Simulation summary

crystal, method, remark, energy change on moving the defect from bulk IrAl to the boundary (negative if energetically favourable) [eV]
diffusion of the pair of substitutional P and a vacancy on Al sites along the Σ5 (310)[001] symmetric tilt grain boundary in CsCl-type IrAl, PBEsol, not checked against measurements, -1.54